Within r²SCAN, ordered Hf$_{0.8}$Zr$_{0.2}$Ru [#123] is found to have a mean Bader atomic volume of hafnium of 12.8 Å3, a mean Bader atomic volume of zirconium of 12.9 Å3 and a mean Bader atomic volume of ruthenium of 21.0 Å3. AgTe2S4 [C2/m] was studied in r2SCAN+rVV10, where its bulk-to-shear modulus ratio equals 3.64, its compressional wave velocity equals 3.30 km s⁻¹, its sound velocity v$_{T}$ (shear mode) equals 1.48 km s⁻¹, its mean sound velocity v$_{m}$ equals 1.67 km s⁻¹, its Debye temp. equals 168 K and its minimum phonon thermal conductivity equals 0.40 W/mK. Iridium-193 Mössbauer spectra of Zr$_{2}$IrCu [#26] was studied in r²SCAN, where its chemical isomer shift of Ir relative to iridium metal equals 2.34 mm/s. Within r²SCAN, BaFe$_{2}$H$_{6}$ [#191] is found to have an interband part of Im ε(ω) at a photon energy of 3 eV of 3.9 and an interband part of Im ε(ω) at a photon energy of 5 eV of 4.0. PtAg$_{6}$Au$_{12}$ [#148] was studied in r²SCAN, where its Pt-5d N(E$_{F}$) per eV per Pt atom equals 0.42, its Ag-4d N(E$_{F}$) per eV per Ag atom equals 0.049 and its Au-5d N(E$_{F}$) per eV per Au atom equals 0.089. La$_{2}$NH$_{3}$ [#12] was studied in r2SCAN+SOC, where its valence-band spin splitting Δ$_{v}$ equals 0.00 meV, its valence-band spin-splitting constant equals 0.00 eV Å, its spin-splitting energy ΔE (CB) equals 0.00 meV and its spin-splitting parameter α of the conduction band equals 0.00 eV Å. Within r²SCAN, Ta$_{2}$Pd$_{4}$Pt [#12] is found to have an incompressibility of 236 GPa. Sc$_{6}$Au$_{5}$Zn [#65] was studied in r²SCAN, where its density of states at the Fermi level with spin-orbit coupling equals 0.56 per eV per atom. BiIn$_{2}$IrO$_{8}$ [#65] was studied in r²SCAN, where its bulk-to-shear modulus ratio equals 2.37, its compressional wave velocity equals 5.71 km s⁻¹, its sound velocity v$_{T}$ (shear mode) equals 2.96 km s⁻¹, its mean sound velocity v$_{m}$ equals 3.32 km s⁻¹, its Debye temp. equals 424 K and its minimum phonon thermal conductivity equals 1.2 W/mK. La$_{3}$ZrAs$_{4}$ [#65] was studied in r2SCAN+rVV10, where its unscreened intraband plasma energy equals 3.40 eV, its smallest principal Drude plasma energy ħω_p equals 3.32 eV, its energy of the lowest-lying plasmon equals 0.89 eV, its spectral width of the transmission window above the plasmon equals 0.12 eV, its opaque-surface solar absorptance α$_{sol}$ equals 62 % and its visible light transmission (VLT) through a 10 nm film equals 36 %. BaAg3Al5 [Cmcm] was studied in r²SCAN, where its wavelength at the reflectance minimum equals 690 nm and its R$_{min}$ at the reflectivity dip equals 57 %. Antimony-121 Mössbauer spectra of Sb$_{2}$S$_{3}$ [#12] was studied in r2SCAN+rVV10, where its average isomer shift relative to InSb equals -5.85 mm/s. Cm$_{2}$Ni$_{2}$Cu [#71] was studied in r²SCAN, where its formation energy per atom including spin-orbit coupling equals -0.312 eV/atom and its density of states at the Fermi level with spin-orbit coupling equals 0.50 per eV per atom. U$_{2}$N$_{2}$S [#164] was studied in r²SCAN, where its nitrogen electric field gradient (V$_{zz}$) equals -0.29 ×10²¹ V/m², its electric field gradient asymmetry η at the nitrogen nucleus equals 0.00, its unsigned quadrupole coupling constant (QCC) of N equals 0.142 MHz, its N NQR frequency ν$_{NQR}$ (highest line) equals 0.106 MHz, its sulfur electric field gradient (V$_{zz}$) equals 0.88 ×10²¹ V/m² and its electric field gradient asymmetry η at the sulfur nucleus equals 0.00. Within r2SCAN+SOC, SrBiCuOSe$_{2}$ [#11] is found to have a r2SCAN band gap with spin-orbit coupling of 0.84 eV. Within r²SCAN, ordered Li$_{2}$Ge$_{1.5}$Si$_{0.5}$O$_{5}$ [#1] is found to have a mean Bader atomic volume of lithium of 3.1 Å3, a mean Bader atomic volume of germanium of 8.0 Å3, a mean Bader atomic volume of silicon of 2.9 Å3 and a mean Bader atomic volume of oxygen of 18.0 Å3.